Calculated properties

Task: estimate the PBEsol ΔSCF on r2SCAN+rVV10 geometries result for a surface Al atom (bonded to 7 Al, and to N of the adsorbate; 0.3 Å above the adsorbate-free surface's top heavy atom) beside intact adsorbed N2H4 on uncovered (111) face of aluminum (coverage 0.91 per nm²) (remark: its lab check passed, but had no case like this).
Answer: Al 2p3/2 BE (vs. EF, one-point calibration to experiment) 73.03 eV and ΔEB(Al 2p3/2) relative to the substrate line 0.39 eV

Q: What does r2SCAN ΔSCF on r2SCAN+rVV10 geometries give for a surface Al atom (bonded to F and 3 N; 1.7 Å below the adsorbate-free surface's top heavy atom; one of 2 alike) beside intact adsorbed MoO2Cl2 on (0001) surface of AlN with three fluorine atoms for every four outermost aluminum atoms (coverage 1.00 per nm²) (remark: its lab check passed, but had no case like this; the slab has an unscreened polarization field; the slab's own field lowers the top's lines by roughly 0.55 eV against the substrate's; its calibration, in a metal, may not carry over; a bond of the surface opens)?
A: The EB(Al 2p3/2) (adsorbate-free surface E_vac = 0, calibrated to one experimental line) is 79.51 eV.

Q: What does PBEsol ΔSCF on r2SCAN+rVV10 geometries give for a surface Al atom (bonded to 5 O, and to O of the adsorbate; 0.3 Å below the adsorbate-free surface's top heavy atom; one of 2 alike) beside intact adsorbed acetylacetone (enol) on bare alpha-Al2O3 (1-102) (coverage 0.82 per nm²) (remark: its calibration, in a metal, may not carry over; at best metastable, as a reacted form is lower)?
A: The EB(Al 2p3/2) (adsorbate-free surface E_vac = 0, calibrated to one experimental line) is 79.10 eV.